First-principles data

vdW-DF-cx gives the (11-20) surface of δ′-NbN (P63/mmc) (4.5 Å film) a WF of 3.7 eV. Experimentally, NbN (phase not stated) has a work function of 3.92 eV.
r2SCAN gives rock-salt NZr(001) (slab thickness = 6.8 Å) (remark: doubtful) a WF of 2.1 eV. Experimentally, NZr (Fm-3m) has a work function of 3.9 eV.
LDA predicts that a slab cut parallel to the (001) plane of SSc (ca. 8 Å thick) has a WF of 3.0 eV.
PBE gives the (010) surface of Mo2AsP (Pmc21) (12.8 Å film) a WF of 3.5 eV.
revPBE predicts that a (110) film of TiN (about 9 Å thick, with Ta for the outermost Ti) has a WF of 4.0 eV.
PBEsol predicts that the (001) surface of IrS2 (Pa-3) (8.5 Å film) has a WF of 5.1 eV.
PBEsol predicts that tetragonal CoNiSi2Zr(100) (No. 119) (slab thickness = 7.4 Å) has a WF of 4.4 eV.
PBE gives cubic BV(110) (No. 225) (slab thickness = 6.1 Å) a WF of 4.3 eV.